Simulation summary

Q: What does LAK on r2SCAN geometries give for a Zn atom (bonded to 5 O; to 4 O without the defect; 2.89 Å from the defect) at interstitial H (charge +1; as a hydroxyl; nearest metals Ga at 2.5 Å, Zn at 2.5 Å, Zn at 2.9 Å, In at 3.1 Å and In at 3.4 Å) in low-density a-InGaZnO4 model with ρ = 5.24 g·cm⁻³ (remark: such values missed their lab check; a learned potential made the glass)?
A: The C_Q(⁶⁷Zn) is 18.1 MHz.

Q: What does r2SCAN with semicore states give for a Zn atom (bonded to 4 O at 1.97 to 1.98 Å) in amorphous In-Zn-O with In:Zn = 1:3 (defect-free, quenched sample 1) (remark: such values missed their lab check; a learned potential made the glass)?
A: The C_Q(⁶⁷Zn) is 20.0 MHz.